MgMnNi4Au2N2 (I4/mmm) by HSE12s (remark: not the ground state; doubtful) => volume 12.4 Å³ per atom